When an O atom (bonded to 3 Ga; 3.43 Å from the defect) at interstitial H (charge -1; as a hydroxyl; nearest metals Ga at 2.3 Å, Zn at 2.8 Å, Ga at 3.0 Å, Ga at 3.1 Å and Ga at 3.1 Å) in amorphous Ga-Zn oxide (Ga:Zn = 5:1) is calculated with LAK on r²SCAN geometries (remark: such values missed their lab check; a learned potential made the glass; metals trap two of the electrons, and in HSE06 such forms are almost never as stable as charge +1; the sign means little, as η is near 1), the NQCC C_Q for ¹⁷O is 3.81 MHz.